## Al5 Rh3 in P-6m2, no. 187
WC results
remark: doubtful
density of states within about 0.2 eV of the Fermi energy: 0.531 states/eV per atom

## Pt3 Ti5 in P-4m2, no. 115
HISS results
calculated band gap: 0.00 eV

## Al1 Ga4 P3 Sb2 in R3m, no. 160
PET-MAD-S 1.6 (machine-learned potential) results
remark: without LO-TO splitting
highest Γ-point phonon frequency: 446 1/cm

## Au2 In1 Sb1 in P1, no. 1
rev-vdW-DF2 results
calculated band gap: 0.00 eV

## Au1 Ba2 O6 Y1 in Fm-3m, no. 225
HSE06 hybrid DFT results
calculated band gap: 3.34 eV

## Cu2 Ga1 In1 Ti2 in P-6m2, no. 187
rVV10 results
remark: doubtful: it includes the strain energy of another functional's geometry
formation enthalpy: -0.14 eV atom⁻¹

## half-Heusler TiPtGe, +1.5% uniaxial deformation along [110], cell otherwise fixed
r2SCAN meta-GGA results
avg. NN distance rNN: 2.581 angstrom
shortest Ge–neighbor distance in the first coordination shell: 2.581 angstrom
distance from germanium to the furthest atom in its first coordination sphere: 2.595 angstrom

## Cd5S2Se2Te in Imm2
HSE06 hybrid DFT results
calculated direct gap Eg,dir: 1.360 eV

## AlBP2 in P-4m2, +1% biaxial strain in the (001) plane
PET-OMAD-S (machine-learned potential) results
strain energy Es: 1.762 meV per atom
mean biaxial stress (tension positive): 1.778 GPa

## Al5 As1 N2 P2 in R3m, no. 160, ε_[1-100] = -2%, uniaxial
PET-OMat-S (machine-learned potential) results
strain energy Es: 2.244 meV per atom
uniaxial stress (+ tensile, − compressive): -2.158 GPa

## Mg1 S1 Se4 Zn4 in I-4m2, no. 119, ε_[001] = -1%, uniaxial
r2SCAN meta-GGA results
V/N: 22.7 A^3/atom

## F1 I2 Y1 in P6_3/mmc, no. 194, biaxial ε∥ = -3%, (11-20) plane
HSE06+D3 results
lattice strain perpendicular to the (11-20) planes: 1.589 %